Calculated properties

Q: What does r2SCAN on HSE06 geometries give for a La-on-Hf substitution complexed with an Y-on-Hf substitution in monoclinic hafnium oxide (charge -1, spin 1/2, about C1 symmetry, nucleus: Hf with 7 O at 2.01 to 2.33 Å, 2.06 Å from the atom with the most spin) (remark: this charge is never the stable one; the isotropic part lacks core polarization)?
A: The ¹⁷⁷Hf isotropic hyperfine parameter a_iso is -21.3 MHz and the ¹⁷⁷Hf anisotropic hyperfine parameter b (A∥ = a + 2b) is -1.05 MHz.